[r²SCAN] FrCs2K3Br6 in C2/m, no. 12: mean interatomic distance between francium and its 6 nearest neighbouring atoms = 3.663 angstrom, mean interatomic distance between cesium and its 6 nearest neighbouring atoms = 3.625 angstrom